- Cd5SeTe4 in Imm2: GGA-PBEsol min. optical phonon freq. at Γ (imag. as negative) 29.29 cm^-1, Tr(κL)/3 at 300 K 4.222 W/m-K, κl,avg (300 K, no isotope scattering) 4.264 W/m-K
- TaCo3S4 in P-43m: GGA-PBEsol (remark: not the ground state; doubtful: the run may have ended in a false, metastable or unconverged electronic or spin state) min. optical phonon freq. at Γ (imag. as negative) 102.6 cm^-1
- Sc2TeSe3 in P1: r²SCAN min. optical phonon freq. at Γ (imag. as negative) 53.23 cm^-1
- TiMo2Ga9 in Fmmm: r²SCAN min. optical phonon freq. at Γ (imag. as negative) 56.08 cm^-1
- Y10PN in P2/m: GGA-PBEsol min. optical phonon freq. at Γ (imag. as negative) 33.48 cm^-1
- Cd3HgZn2Te6 in Cm, +2% equibiaxial strain in (100): r²SCAN min. optical phonon freq. at Γ (imag. as negative) 25.78 cm^-1
- bismuth oxytelluride in I4/mmm, +0.8% equibiaxial strain in (110): GGA-PBEsol min. optical phonon freq. at Γ (imag. as negative) 44.92 cm^-1
- CuHg2AlTe4 in I-42m: r²SCAN min. optical phonon freq. at Γ (imag. as negative) 32.62 cm^-1